{"compound": "reactant complex of the gas-phase ligand exchange MoCp2Cl2 + AlCl3 → MoCpCl3 + AlCpCl2", "system": "calculated as a singlet", "method": "PW6B95-D3(BJ)//ωB97X-D3(BJ)", "remark": "not checked against measurements; spin-contaminated", "H(298 K) − ΣH(free reactants, 298 K) [kJ mol⁻¹]": -159.3}
{"compound": "CoFe (equiatomic iron-cobalt)", "space_group": "Pm-3m, cubic", "system": "under uniaxial tension along [110], all other stress components relaxed", "method": "PBEsol", "remark": "past the first instability in PBEsol", "stored elastic energy at 15% elongation [meV atom⁻¹]": 179.0, "stored elastic energy at 17.5% elongation [meV atom⁻¹]": 233.2, "stored elastic energy at 20% elongation [meV atom⁻¹]": 290.7, "stored elastic energy at 22.5% elongation [meV atom⁻¹]": 350.4, "stored elastic energy at 25% elongation [meV atom⁻¹]": 411.4, "stored elastic energy at 27.5% elongation [meV atom⁻¹]": 472.6}
{"compound": "GeSe in non-crystalline form", "system": "one H2O molecule, static, min.-energy site, 1 cell, d(center–nearest atom) = 1.11 Å in pristine glass, min. contact d(O···Ge) = 2.00 Å", "method": "r²SCAN+rVV10", "remark": "a learned potential made the glass", "Bader charge q_mol of the molecule [e]": -0.02, "longest intramolecular bond length [angstrom]": 1.012, "maximum host-atom displacement [angstrom]": 1.02, "strain energy E_strain of the host glass [eV]": 0.70, "residual deformation energy of the host after guest removal [eV]": 0.39}
{"compound": "F-modified Cu(111) (6.1 F nm⁻² added to the bare surface)", "system": "recoil ejection of Cu from the surface, θ = 0° kick along the outward normal to Cu, anchored by 9 Cu-Cu and 1 Cu-F bonds, 1.44 Å below the highest atom, 0.66 nm² cell, 0 K", "method": "r²SCAN molecular dynamics", "remark": "not checked against measurements", "estimated outward kinetic energy of the ejected Cu atom after a recoil of 6.055 eV [eV]": 0.42, "estimated outward kinetic energy of the ejected Cu atom after a recoil of 6.618 eV [eV]": 0.95}
{"compound": "AlN (aluminum nitride)", "system": "carbon–lithium complex (C(N)–Li(Al)), charge -2, spin 1/2, about C3v symmetry, nucleus: Al with 4 N at 1.83 to 1.91 Å, 4.88 Å from the atom with the most spin, mean of 3 alike", "method": "r²SCAN on HSE06 geometries", "²⁷Al nuclear quadrupole coupling constant (NQCC) [MHz]": -5.48, "spin-up minus spin-down electron count in the atom's Voronoi cell [electrons]": 0.002}
{"compound": "WC (tungsten carbide)", "space_group": "P-6m2, hexagonal", "system": "gold on the tungsten site (Au(W)), rich limits from the elemental reference phases or the onset of spontaneous vacancy formation, neglecting secondary compound phases", "method": "r2SCAN", "remark": "not checked against measurements", "solution energy of Au under W-rich conditions, relative to bulk Au [eV]": 5.62, "solution energy of Au under C-rich conditions, relative to bulk Au [eV]": 5.16}
{"compound": "GaAs (gallium arsenide)", "system": "antimony on the gallium site (Sb(Ga)), total magnetic moment 1 μB for q = +1 and 0 μB for q = 0", "method": "DD-r²SCAN", "remark": "such values missed their lab check", "luminescence band width at 0 K for capture of an electron by the defect with charge +1 [eV]": 0.09, "photoluminescence linewidth at 0 K for recombination of a valence-band hole with the defect in charge state 0 [eV]": 0.11}
{"compound": "interfacial B in the Ir(111)/N-TaN(0001) coincidence interface (N-terminated TaN, WC structure type)", "system": "one solute atom per 1.02 nm², with TaN strained 2.7% and 2.7% to fit a 16:13 surface-cell match at 13.9° rotation", "method": "RPBE", "remark": "not checked against measurements; an idealized interface, with no sites tried inside the TaN", "segregation energy from interstitial solution in bulk iridium to the energetically most favourable site (negative if bound) [eV]": -1.60}
{"compound": "uncovered W(110) surface", "system": "reaction NMe2* + H* → HNMe2 (ligand's removal by adsorbed hydrogen; following HNMe2 → NMe2* + H*), 1.13 nm² slab cell", "method": "transition-state theory on r²SCAN+rVV10", "remark": "not checked against measurements; the products lie above the transition state", "log10[k(100 °C)/s⁻¹]": -9.5, "log10[k(200 °C)/s⁻¹]": -4.5, "log10[k(300 °C)/s⁻¹]": -1.3, "log10[k(400 °C)/s⁻¹]": 1.0}
{"compound": "gaseous MeNH2", "system": "name: methylamine", "method": "binary-encounter-Bethe (BEB) theory on G0W0 levels//ωB97X-D3(BJ)", "remark": "not checked against measurements", "⟨σ_ion v⟩ for Maxwellian electrons at kT_e = 2 eV [m³/s]": 1.3e-16, "⟨σ_ion v⟩ for Maxwellian electrons at kT_e = 3 eV [m³/s]": 1.1e-15, "⟨σ_ion v⟩ for Maxwellian electrons at kT_e = 5 eV [m³/s]": 7.2e-15, "⟨σ_ion v⟩ for Maxwellian electrons at kT_e = 10 eV [m³/s]": 3.9e-14}
{"compound": "OH adsorbed on bare Au(111)", "system": "coverage 0.86 per nm², intact", "method": "r²SCAN+rVV10", "remark": "the real surface's reconstruction is left out", "minimum O-Au distance between adsorbate O and surface Au [angstrom]": 2.28, "largest O-H bond length change upon adsorption [angstrom]": -0.008}
{"compound": "InP (indium phosphide)", "space_group": "F-43m, cubic", "system": "ordered alloy formed by replacing 1 out of every 8 In atoms with C, cell formula In7CP8, SG R3m, charge 0, tensile axis [111], other σij = 0", "method": "HSE06 on r²SCAN geometries", "remark": "not checked against measurements; a rough estimate, from a coarse k-mesh; the cell distorts with no load, and only one orientation of that was followed; earlier instabilities weren't tested", "ideal tensile strength estimated at the r2SCAN peak strain [GPa]": 9.76}
{"compound": "m-zirconia", "system": "iridium on the zirconium site (Ir(Zr)), charge +2, spin 3/2, about C1 symmetry, nucleus: O with 1 Ir at 1.87 Å and 2 Zr at 2.18 to 2.25 Å, 1.87 Å from the atom with the most spin", "method": "HSE06", "atomic p spin population ρp (PAW sphere) [electrons]": 0.216}
{"compound": "dissociation of adsorbed SiH3CH3 into adsorbed SiH2CH3 and H on the Ta-covered, Si-terminated TaSi2(10-12) surface (17.7 Ta nm⁻²)", "system": "simulation cell of 1.53 nm² in the surface plane", "method": "optB88-vdW//rev-vdW-DF2", "remark": "the same calculation in rev-vdW-DF2 missed its lab check on clean surfaces' barriers; the layer has a lower arrangement that the search missed; further bonds break past the saddle", "transition-state energy relative to the gas-phase reactant [eV]": -2.40, "transition-state destabilization relative to the clean surface, both energies referenced to the gas (positive = less stable) [eV]": -1.81}
{"compound": "polar orthorhombic hafnium oxide", "space_group": "Pca21, orthorhombic", "system": "carbon–silicon complex (C(O)–Si(Hf)), charge -1, spin 1/2, on the O site with 4 Hf at a mean 2.18 Å, about C1 symmetry, nucleus: O with 4 Hf at 2.11 to 2.29 Å, 2.75 Å from the atom with the most spin", "method": "PBEsol on HSE06 geometries", "remark": "this charge is never the stable one; the electron may be partly the host's own", "¹⁷O hyperfine coupling (Axx + Ayy + Azz)/3 [MHz]": -10.4, "axial component of the ¹⁷O hyperfine tensor, (A∥ − A_iso)/2 [MHz]": -4.86, "spin-up minus spin-down electron count in the atom's Voronoi cell [electrons]": 0.037}
{"compound": "Ti interstitial in a-Ta39Al14N47", "system": "inserted into the largest voids, then relaxed, average over sites", "method": "r2SCAN", "remark": "a learned potential made the glass", "Bader charge of Ti at the saddle point of the lowest-barrier hop [e]": 1.45, "QTAIM atomic volume of Ti at the saddle point of the hop with the smallest migration barrier [Å³]": 9.8, "Ti magnetic moment at the saddle point of the easiest hop [μB]": 0.1, "nearest-neighbor distance of Ti at the saddle point of the lowest-barrier hop [angstrom]": 1.98}
{"compound": "amorphous In-Zn oxide (In:Zn = 1:5)", "system": "Zn atom (with a share of the trapped electrons; neighbours O at 1.93 and 1.96 Å; nearest metal Zn at 2.51 Å; 1.59 Å from the defect) at an O vacancy with one H 2.7 Å away (charge -1; as H on metal; the missing O was bonded to 4 Zn; the metals nearest to the vacant site are Zn at 1.6 Å, Zn at 1.7 Å, Zn at 1.7 Å, Zn at 2.8 Å and Zn at 3.1 Å)", "method": "HSE06 on r²SCAN geometries", "remark": "such values missed their lab check; a learned potential made the glass; metals trap two of the electrons, and in HSE06 such forms are almost never as stable as charge +1", "electric quadrupole interaction constant C_Q(⁶⁷Zn) [MHz]": 45.8, "ηQ": 0.16}
{"compound": "Hf(NEtMe)4 adsorbed on Si0.5Ge0.5(100), with OH on each dimer's Si and H on its Ge, on alternate sides of the row", "system": "coverage 0.41 per nm², reacted: HfC12H33N4 (with H from the surface, on O)", "method": "r²SCAN+rVV10", "remark": "not checked against measurements; one random arrangement of the alloy; other products may be lower", "reactive adsorption energy relative to the gas-phase molecule (negative = exothermic) [eV]": -2.34}
{"compound": "the aqueous cleavage of the Si-Si bond of SiHF2-SiH3 (a cluster model of silicon) by water (helped by H3PO4)", "system": "3 further explicit waters, etchant at 1 mol/L, associative path", "method": "LC-ωPBE-D3(BJ)/SMD//B3LYP-D4", "remark": "this method missed its lab check; the change with temperature is unreliable", "log₁₀(k_TST/s⁻¹) per bond (80 °C, [etchant] = 1 M)": -5.2, "log₁₀(k_TST/s⁻¹) per bond (160 °C, [etchant] = 1 M)": -3.7}
{"compound": "amorphous Ga-Zn oxide (Ga:Zn = 1:1)", "system": "O atom (bonded to 2 Ga and 1 Zn at 1.83 to 1.93 Å), defect-free, quenched sample 5", "method": "r2SCAN", "remark": "such values missed their lab check; a learned potential made the glass", "¹⁷O C_Q [MHz]": 5.52, "ηQ": 0.34}
{"compound": "MgO (magnesium oxide)", "system": "gallium–lithium complex (Ga(Mg)–Li(Mg)), charge +1, spin 1/2, about Cs symmetry, nucleus: O with 6 Mg at 2.07 to 2.13 Å, 2.94 Å from the atom with the most spin, mean of 2 alike", "method": "r²SCAN on HSE06 geometries", "remark": "HSE06, which gave the structure, may spread the hole too far; in a test radical the isotropic part was over 25% off the all-electron value", "¹⁷O hyperfine coupling (Axx + Ayy + Azz)/3 [MHz]": -3.00, "axial component of the ¹⁷O hyperfine tensor, (A∥ − A_iso)/2 [MHz]": -5.35}
{"compound": "wurtzite beryllium oxide", "space_group": "P63mc, hexagonal", "system": "platinum interstitial (Pt(i)), in the lowest-energy configuration along its migration path", "method": "r2SCAN", "remark": "a rival form or path lies close; not checked against measurements", "lowest eigenvalue of the elastic dipole tensor in charge state 0 (positive for lattice expansion) [eV]": 29.9, "intermediate principal elastic dipole component, charge 0 (sign convention: positive = expansive) [eV]": 31.4, "largest eigenvalue of the defect force-dipole tensor at charge 0 (positive when the defect expands the lattice) [eV]": 47.1}
{"compound": "the reaction H2O* → OH* + H* on Mo(110) precovered with 1.7 C6H6 per nm²", "system": "1.75 nm² cell", "method": "optB88-vdW//rev-vdW-DF2", "remark": "the same calculation in rev-vdW-DF2 missed its lab check on clean surfaces' barriers; any barrier to entering the layer is left out", "transition-state energy relative to the gas-phase reactant [eV]": -0.20}
{"compound": "Ca2Pt2Cd", "space_group": "Immm, orthorhombic", "method": "RPBE", "remark": "not checked against measurements", "electron-phonon coupling parameter": 0.228, "transport e-ph coupling strength in the a direction, λtr,a": 0.235, "transport electron-phonon coupling constant λtr along b": 0.223, "c-axis transport electron–phonon coupling constant": 0.202, "logarithmic average phonon frequency ω_log [meV]": 10.1}